Calculated properties

| Compound | Method | Remark | Formation energy (against CH4(g) and H2(g)) [eV] |
|---|---|---|---|
| CH2CHCH on N/Ti-terminated TiN(100) | RPBE//rev-vdW-DF2 | the same calculation in rev-vdW-DF2 missed its lab check | 4.73 |